DFT results

| Formula | Theory | Lowest optical phonon at the zone centre (negative if imaginary) [cm⁻¹] |
|---|---|---|
| dhcp cobalt | PBEsol | 117.0 |